First-principles data

Y3Ir on amorphous HfO2; DFT (r2SCAN) (remark: a learned potential made the glass); separated-electrode WF 2.93 eV
PtSr on top of ZrO₂; DFT (r2SCAN) (remark: a learned potential made the glass); separated-electrode WF 2.60 eV; rigid work of separation 2.28 J/m²
Ba₃Au on top of ZrO₂; DFT (r2SCAN) (remark: a learned potential made the glass); separated-electrode WF 2.38 eV
AlPt on top of ZrO₂; DFT (r2SCAN) (remark: a learned potential made the glass); separated-electrode WF 4.38 eV; rigid work of separation 2.14 J/m²
Au3Hf on amorphous HfO2; DFT (r2SCAN) (remark: a learned potential made the glass); separated-electrode WF 4.04 eV; rigid work of separation 2.44 J/m²
PtRu on amorphous HfO2; DFT (r2SCAN) (remark: a learned potential made the glass); separated-electrode WF 4.99 eV; rigid work of separation 1.78 J/m²
NbSr on top of Al₂O₃; DFT (r2SCAN) (remark: a learned potential made the glass); separated-electrode WF 2.57 eV; rigid work of separation 2.42 J/m²
Pt₃Al on top of ZrO₂; DFT (r2SCAN) (remark: a learned potential made the glass); separated-electrode WF 4.96 eV; rigid work of separation 1.88 J/m²
Pt₃Ir on top of HfO₂; DFT (r2SCAN) (remark: a learned potential made the glass); separated-electrode WF 5.30 eV; rigid work of separation 1.53 J/m²
Rh₃Ti on top of ZrO₂; DFT (r2SCAN) (remark: a learned potential made the glass); separated-electrode WF 4.34 eV; rigid work of separation 2.42 J/m²
BaPt on top of HfO₂; DFT (r2SCAN) (remark: a learned potential made the glass); separated-electrode WF 2.30 eV; rigid work of separation 1.87 J/m²
IrPt on top of HfSiO₄; DFT (r2SCAN) (remark: a learned potential made the glass); separated-electrode WF 5.26 eV; rigid work of separation 0.826 J/m²
Sr3Ir on amorphous HfO2; DFT (r2SCAN) (remark: a learned potential made the glass); separated-electrode WF 2.58 eV
Sc₃Au on top of ZrO₂; DFT (r2SCAN) (remark: a learned potential made the glass); separated-electrode WF 3.19 eV; rigid work of separation 4.26 J/m²
IrSr on amorphous ZrO2; DFT (r2SCAN) (remark: a learned potential made the glass); separated-electrode WF 2.61 eV; rigid work of separation 2.63 J/m²
AgPt on top of Al₂O₃; DFT (r2SCAN) (remark: a learned potential made the glass); separated-electrode WF 4.20 eV; rigid work of separation 0.745 J/m²